Simulation summary

According to RPBE//r²SCAN+rVV10, the reaction O-SiHCl2* + OH → O-SiCl2* + H2O (hydrogen abstraction by a radical; following O-H* + SiHCl3 → O-SiHCl2* + HCl; the grafted Si is bonded to one O of the surface) on α-cristobalite SiO2(101) with 4.9 single silanols per nm² (1.63 nm² cell) (remark: not checked against measurements; a higher saddle may lie on the way; depends by tenths of an eV on whether the radical is hydrogen-bonded; depends on whether the radical takes a hydrogen bond; the saddle covers only a later part of the step) has a forward energy barrier from the beginning of the minimum-energy path of 0.98 eV and a ΔE‡ relative to separated reactants of -0.34 eV. According to HSE06-D3(BJ)//r²SCAN+rVV10, the etch step *TiCl + HF(g) → *TiCl-F + H (on 1 O) (HF splitting its H-F bond) on chlorine-covered rutile TiO2(110) with 2.6 on-top and 2.6 bridge-site Cl atoms per nm² (1.15 nm² cell) (remark: not checked against measurements; a barrierless path may exist; a higher saddle may lie on the way; includes the strain of a crowded layer; sensitive to the slab's thickness; the saddle covers only a later part of the step; the saddle may be that of another motion) has an activation energy from the adsorbed state of 0.33 eV and an energy of the transition state relative to the isolated reactants of -0.54 eV. At the HSE06-D3(BJ)//r²SCAN+rVV10 level, the reaction P(SiH3)3(g) → P(SiH3)2* + SiH3* (dissociative adsorption) at neighbouring atoms of two dimers in one row (bare Si and bare Si) on Si(001)-(2×1):H surface, apart from the reacting sites (2.36 nm² cell) (remark: r2SCAN+rVV10 missed its lab check on barriers; a lower path may exist) shows an activation energy from the adsorbed state of 0.12 eV, an apparent activation energy (TS relative to the separated reactants) of -1.74 eV and a backward reaction barrier of 1.43 eV. According to RPBE//r²SCAN+rVV10, the reaction SiH3CH3(g) → SiH2CH3* + H* (dissociative adsorption; SiH2CH3 goes to the Ge atom and H to the Si atom) at the two atoms of one dimer (bare Si and bare Ge) on clean Si0.5Ge0.5(001)-(2×1) strained to Si (−2.0%) (2.36 nm² cell) (remark: r2SCAN+rVV10 missed its lab check on barriers; one random arrangement of the alloy) has an activation energy from the adsorbed state of 0.33 eV, an apparent activation energy (TS relative to the separated reactants) of 0.43 eV, a backward reaction barrier of 1.56 eV and an Ea,overall (largest energy increase from any state to a later one) of 0.43 eV. According to HSE06-D3(BJ)//r²SCAN+rVV10, the reaction SiH2Cl2(g) → SiHCl2* + H* (dissociative adsorption; SiHCl2 goes to the B atom and H to the Ge atom) at the two atoms of one dimer (bare Ge and bare B) on clean Ge(001)-(2×1) surface (2.56 nm² cell) (remark: r2SCAN+rVV10 missed its lab check on barriers; a higher saddle may lie on the way; one fragment hasn't reached its own site; the saddle covers only a later part of the step) has a reaction barrier referenced to the starting point of the path of 0.34 eV and an apparent activation energy (TS relative to the separated reactants) of -0.73 eV. At the RPBE//r²SCAN+rVV10 level, the reaction Ge2H6(g) → Ge2H5* + H* (dissociative adsorption; Ge2H5 goes to the Sn atom and H to the Ge atom) at neighbouring atoms of two dimers in one row (bare Ge and bare Sn) on clean Ge(001)-(2×1) surface (2.56 nm² cell) (remark: r2SCAN+rVV10 missed its lab check on barriers) shows an activation energy from the adsorbed state of 0.58 eV, an apparent activation energy (TS relative to the separated reactants) of 0.79 eV, a backward reaction barrier of 1.22 eV and an Ea,overall (largest energy increase from any state to a later one) of 0.79 eV. According to rev-vdW-DF2//r²SCAN+rVV10, the etch step (*N)2(*NH)Si(OH) + H2O(g) → (*N)(*NH)Si(OH)2 + *NH (H2O breaking the Si-N back bond (to *N)) on amorphous Si3N4 with 4.3 NH2 and 4.3 NH per nm² (at the Si that starts bonded to O at 1.64, N at 1.71, N at 1.79 and N at 1.86 Å, whose 1.86 Å bond breaks, 1.16 nm² cell) (remark: r2SCAN+rVV10 missed its lab check on barriers; a higher saddle may lie on the way; its edge-sharing tetrahedra may be unusually reactive; one patch of a glass that a learned potential made; one site of one small amorphous model; the surface is metastable, as it has a lower form) has an activation energy from the adsorbed state of 1.54 eV, an E(TS) − E(separated reactants) of 0.80 eV and a ΔE‡_rev of 2.44 eV. According to HSE06-D3(BJ)//r²SCAN+rVV10, the etch step (*Ge)SiBr3 + HF(g) → *GeH + SiBr3F(g) (HF breaking the last Si-Ge back bond) on hydrogen-terminated germanium (111) with one Ge-H bond per top-layer atom (1.25 nm² cell) (remark: r2SCAN+rVV10 missed its lab check on barriers) has an activation energy from the adsorbed state of 2.07 eV, an E(TS) − E(separated reactants) of 1.87 eV and an E(TS) − E(adsorbed products) of 2.54 eV. At the r²SCAN on r²SCAN+rVV10 geometries level, the reaction Hf-O + NH3 → Hf-NH2 + H-O of one molecule with one Hf-O bond in amorphous HfAl2O5 (at one 3.89 Å bond picked for a low transition state, with the attacked Hf bonded to 6 O, and the leaving O to 1 Al and 2 Hf at angles of 64°, 67° and 134° to the bond) (remark: barely checked against measurements; a learned potential made the glass; other bonds change too; probably about 0.2 eV too low, to judge by coupled cluster on molecules; the search is unsure in glasses with a metal; the attacked bond doesn't fully break; a higher saddle may lie on the way) shows an activation energy relative to the molecule's lowest-energy state next to the bond of 0.47 eV. According to RPBE//r²SCAN+rVV10, the reaction N-H* + ZnEt2 → N-ZnEt* + C2H6 (first ligand exchange) on TiN(111) surface with every next-layer N site occupied by NH (0.93 nm² cell) (remark: r2SCAN+rVV10 missed its lab check on barriers) has an activation energy from the adsorbed state of 1.18 eV, an apparent activation energy (TS relative to the separated reactants) of 1.56 eV, a reverse activation barrier measured from the adsorbed final state of 2.02 eV and an overall activation energy, largest rise from any state to a later one, with desorption included of 1.56 eV. At the rev-vdW-DF2//r²SCAN+rVV10 level, the reaction O-H* + GaMe2Cl → O-GaMeCl* + CH4 (first ligand exchange) on hydroxylated β-Ga2O3(010), with 5.8 terminal OH and 5.8 bridging OH per nm² (1.37 nm² cell) (remark: r2SCAN+rVV10 missed its lab check on barriers; a lower path may exist) shows an activation energy from the adsorbed state of 1.27 eV, an apparent activation energy (TS relative to the separated reactants) of -0.08 eV and a reverse activation barrier measured from the adsorbed final state of 1.38 eV. At the ωB97M-V//r²SCAN+rVV10 level, the ligand transfer F* + SOCl2 → Cl* + SOFCl, which hands Cl to a top In atom (originally bonded to 6 F) on InF3(01-12) facet (1.17 nm² cell) (remark: r2SCAN+rVV10 missed its lab check on barriers; the barrier may be largely the molecule's release from another site) shows an activation energy from the adsorbed state of 0.74 eV, an energy of the transition state relative to the isolated reactants of 0.09 eV, a reverse reaction barrier with the products still adsorbed of 0.75 eV and an overall energy barrier, desorption included (largest energy rise from any state to any later state) of 0.74 eV.